Computed values

tetragonal CsAgF3 in I4/mcm, neutral vacancy on the cesium sublattice (V_Cs), 30-atom simulation cell; r2SCAN; mean density of states in a window of roughly ±0.4 eV centred on EF: 0.220 states/eV per atom
Hf2Ti5N7 in P-1; PBEsol; mean density of states in a window of roughly ±0.4 eV centred on EF: 0.380 states/eV per atom
Ag3NbS4 in P-43m; PBEsol; formation enthalpy: -0.48 eV atom⁻¹
tetragonal PdNiGe in P4/nmm, neutral vacancy on the nickel sublattice (V_Ni), 24-atom cell, chemical potentials of the pure elements; PBE; defect formation enthalpy ΔHf: 0.90 eV